Calculated properties

NiPd4Pt8Al (R-3m), (0001) surface / r2SCAN meta-GGA / surface energy γ 1.53 J m⁻²
HfMgN₂ (P3m1), interstitial H (Hᵢ) / r2SCAN meta-GGA (remark: may include the filling of a band) / binding energy (BE) of one additional H atom -1.94 eV
YbIr2Ge2 (P4/nmm), (103) surface / r2SCAN meta-GGA / E_vac − EF 4.32 eV
ZnCdTe₂ (P-4m2), (001) surface / r2SCAN+rVV10 / surface energy γ 0.47 J m⁻²
Zr₂RhTe₆ (P-3m1), (0001) surface / r2SCAN meta-GGA / E_vac − EF 4.90 eV
Pt₂Ti₃B₄ (P-3m1) / r2SCAN meta-GGA / net spin moment 0.00 Bohr magnetons per atom
Ga₃Zn₂Pt₃LiK (P4/nmm) / r2SCAN+rVV10 / mean specific surface energy of the Wulff polyhedron 0.45 J m⁻² / area fraction of the dominant facet family in the Wulff shape 71 % / flatness of the equilibrium crystal shape 4.58 / Wulff shape elongation 1 / energy of formation for a particle 5 nanometres in size -0.429 eV atom⁻¹
Pd₈Zn₇BaF₄₈ (R-3) / r2SCAN0 / calculated density 4.89 g cm⁻³
ThCoGe2 (Cmcm) / r2SCAN meta-GGA / heat of formation -0.64 eV atom⁻¹
SnZn₂MgPN₅ (P2₁), (10-2) surface / r2SCAN+rVV10 / E_vac − E_VBM 4.83 eV
AlWCN (P6₃mc) / r2SCAN meta-GGA / calculated density 10.48 g cm⁻³ / energy relative to the most stable decomposition products 355 meV atom⁻¹ / E_coh per atom 6.54 eV atom⁻¹
Zr₂N₃H₂ (R-3m) / r2SCAN+D4 / bulk modulus 89 GPa
Ag31Pb2Cu16O4(PO4)15 (P1) / HSE06 hybrid DFT / calculated energy band gap 1.06 eV
spinel nickel germanate / r2SCAN+U / heat of formation -1.59 eV atom⁻¹
Ti₂PtO₆ (P-31m) / r2SCAN meta-GGA / calculated density 6.95 g cm⁻³ / energy relative to the most stable decomposition products 100 meV atom⁻¹ / E_coh per atom 5.89 eV atom⁻¹
Al₂Cd₂LiNaF₁₂ (P312) / HSE06 hybrid DFT / calculated energy band gap 7.45 eV